Computed values

Formula, Space group, System, Method, ⟨vF⟩ [×10⁵ m/s]
tantalum iridium silicide (TaIrSi), No. 62, r2SCAN-optimized geometry with lattice parameters b < a < c, DFT-HSE06, 4.28